First-principles data

gaseous CF3CHFCHF2, name: 1,1,1,2,3,3-hexafluoropropane | ωB97X-D3(BJ) | smallest carbon-fluorine bond distance 1.342 Å | max. C-F bond distance 1.373 Å | carbon–hydrogen bond length 1.094 Å | shortest bond distance r(C–C) 1.528 Å | maximum carbon-carbon bond distance 1.533 Å
gaseous Zr(SiH3)Cl3, name: trichloro(silyl)zirconium | ωB97M-V//ωB97X-D3(BJ) | proportion of Zr 4d character in the extra electron's orbital in the optimised anion structure 76 % | proportion of Cl 3p character in the extra electron's orbital in the optimised anion structure 11 % | residual weight of the relaxed anion's extra-electron orbital after projecting out the occupied free-atom shells 8 % | root-mean-square radius of the excess electron's orbital at the optimized anion geometry 1.7 Å
solid Al(C17H32N3)(Me)2 (C17H32N3 has SMILES CCN(CC)C(=NC1CCCCC1)[N-]C1CCCCC1), molecular crystal, sp. gr. C2/c, Z(primitive) = 2 | r2SCAN+rVV10//rev-vdW-DF2 (remark: the same calculation in rev-vdW-DF2 missed its lab check on differences between like compounds) | electronic sublimation energy (no vibrational corrections) 144.1 kJ/mol | Δ_subH at 298 K 140.8 kJ/mol
free pair of neutral silver and indium atoms, lowest of the calculated electronic states | scalar-relativistic r2SCAN | excitation energy from the lowest to the next electron configuration found at 2.2 Å 0.98 eV
NH3(a) → NH2(a) + H(a) on the Mo(110) surface with a preadsorbed fluorine density of 10.7 atoms/nm², 1.12 nm² surface supercell | rev-vdW-DF2 (remark: this method missed its lab check on clean surfaces' barriers; the layer has a lower arrangement that the search missed; the barrier may be too high, as the path starts above the reactants' lowest state; any barrier to entering the layer is left out) | transition-state energy relative to the gas-phase reactant -0.36 eV
H2O2 adsorbed on bare TiN(111), ending in Ti, coverage 1.08 per nm², reacted: split into 2 × OH (on Ti), 1 O-O bond opened | r2SCAN+rVV10 (remark: this method missed its lab check; the slab's magnetism is unchecked; the slab's magnetism is probably much exaggerated) | reactive adsorption energy E_ads vs. gas-phase adsorbate (more negative = stronger binding) -9.13 eV
Ir (#225), self-supporting film (orientation (111), thickness 1.11 nm), 5-atomic-layer slab, ordered O adsorption on the top side at a coverage of 7.8 × 10¹⁴ atoms/cm² | r2SCAN | DOS at EF per conductor atom 1.11 states/(eV atom)
gas-phase dissociative ionization e⁻ + ZnMe(CH2Ph) → ZnMe⁺ + CH2Ph + 2 e⁻ | PBE0-D3(BJ)//ωB97X-D3(BJ) (remark: not checked against measurements) | thermochemical onset at 0 K 9.80 eV